Simulation summary

PET-OMat-S (machine-learned potential) gives TaSiCSn [Pmm2] ((001) in-plane biaxial strain of -1.6%) a cell volume per atom of 16.7 Å³/atom.